compound  case  method  remark  result
cubic yttrium oxide  Ca-H pair (Ca(Y)–H(i)), charge 0, C1 symmetry, local vibrational mode: the 2nd highest of 3, a bend or wag of H across its bond to O  r2SCAN  -  H→D isotope shift of the defect's harmonic vibrational frequency -251.4 cm-1; harmonic isotopic frequency ratio ω_H/ωD (D substituted for the H atom of the defect) 1.366; ¹⁶O → ¹⁸O isotope shift of the harmonic frequency for an O atom 0.98 Å from the defect H atom -1.2 cm-1
zincblende gallium arsenide  Ga-O pair (GaAs–OAs), charge -1, Cs symmetry, local vibrational mode: the 2nd highest of 2 found about its light atoms  r2SCAN  -  harmonic ¹⁶O → ¹⁸O isotope shift for the defect O atom -20.0 cm-1
wurtzite gallium nitride  B-N pair (B(Ga)–N(i)), charge +1, Cs symmetry, local vibrational mode: the 7th highest of 8, shared by the defect's B and N, in a phonon gap  r2SCAN  its lab check passed, but had no case like this  harmonic ¹⁴N → ¹⁵N isotope shift for the defect N atom -6.3 cm-1; harmonic vibrational frequency shift on substituting ¹⁰B for the defect's ¹¹B 2.3 cm-1; harmonic wavenumber shift Δν for ¹⁵N-for-¹⁴N substitution at one nitrogen atom 1.65 Å from the defect's boron -1.7 cm-1